Crystal, Symmetry, System, Theory, Product of resistivity and electron mean free path along the c direction [10⁻¹⁶ Ω m²]
AlAg, P4/mmm, "(1,1) superlattice", PBE, 8.590
RuIr, P4/mmm, "(1,1) superlattice", LDA, 4.071
α-Ti, P63/mmc, -, PBEsol, 9.606
TcNi, P4/mmm, 1 + 1 superlattice, WC, 4.958
RuOs, P-3m1, "(2,2) superlattice", PBEsol, 4.306
InSn, P4/mmm, "(3,3) superlattice", PBE, 10.16
ordered Hf0.5Ti0.5, P-3m1, "(2,2) superlattice", PBEsol, 15.96
IrPd, P4/mmm, "(1,1) superlattice", vdW-DF, 5.169